formula, space group, system, theory, remark, result, experiment
Y4C12P3, P-3m1, -, rev-vdW-DF2, -, volume 13.7 Å³/atom, -
Ba4Fe4O11, I4/mmm, -, r²SCAN, -, volume 13.2 Å³/atom, -
Sr4Al7Si16, P-43n, -, r²SCAN, -, density 2.79 g/cm³; energy above competing phases 67 meV/atom; cohesive energy 4.15 eV/atom; states at Fermi level 0.18 per eV per atom, -
(310) K6Mg3As4S14 surface, I2_13, -, r²SCAN, perhaps lowered by a distortion, surface energy 0.46 J/m2, -
MnGa2S4, I-4, -, r²SCAN, -, largest atomic moment 4.20 μB; magnetisation 0.00 T; lead of parallel spins over the best other order -7 meV per magnetic atom, -
(001) Sr2CdBiAs surface, Cmc2_1, -, r2SCAN+rVV10, may be polar, surface energy 0.66 J/m2, -
SeO2, P2_12_12_1, -, r2SCAN+rVV10, -, formation energy -0.73 eV/atom, SeO2 (P42/mbc): formation enthalpy -230.1 kJ/mol (298 K)
Cd2SeS, P3m1, (10-10) surface, r²SCAN, -, surface energy 0.37 J/m2, -
Au3Al, Pm-3m, -, G0W0@r2SCAN, -, lifetime of electrons at 2 eV by G0W0 12.3 fs; inelastic mean free path of electrons at 2 eV by G0W0 16.0 nm; inelastic mean free path of electrons at 5 eV by G0W0 3.6 nm; lifetime of holes at 2 eV by G0W0 17.6 fs; inelastic mean free path of holes at 2 eV by G0W0 13.1 nm, -
Mg2Ti8N11, P-1, -, r²SCAN, -, bulk modulus 244 GPa, -
NaCuCo2O4, P-3m1, "temperature: 300, mass of: Na, mass: 63.5", "Boltzmann equation in PET-MAD, on a structure that the potential relaxed and DFT didn't, with Na's mass set to 63.5", -, "share of the lattice thermal conductivity that is tunnelling between modes at 300 K by the Boltzmann equation in a learned potential, with one element's mass changed 0.30 %; share of the heat-carrying phonons' scattering that is by four-phonon collisions at 300 K by the Boltzmann equation in a learned potential, with one element's mass changed 6.9 %; free path beyond which half of the heat is carried at 300 K by the Boltzmann equation in a learned potential, with one element's mass changed 41.4 nm; lattice thermal conductivity along a at 300 K by the Boltzmann equation in a learned potential, with one element's mass changed 55.18 W/(m K); lattice thermal conductivity along b at 300 K by the Boltzmann equation in a learned potential, with one element's mass changed 55.18 W/(m K); lattice thermal conductivity along c at 300 K by the Boltzmann equation in a learned potential, with one element's mass changed 15.19 W/(m K)", -
Ta6InSn, Pm-3, -, r²SCAN, -, formation energy 0.00 eV/atom, -
(110) chalcopyrite ZnGeSb2 surface, -, -, r²SCAN, -, ionization potential 4.74 eV, -
(101) AcHO surface, P4/nmm, -, r²SCAN, -, surface energy 0.65 J/m2, -
Ba3SiTe5, Pnma, -, r2SCAN+rVV10, -, magnetic moment 0.00 μB/atom, -
LiLu2AgMg8S12, P1, -, r²SCAN, -, lattice thermal conductivity in its best direction at 300 K by the Boltzmann equation in r2SCAN 1.45 W/(m K), -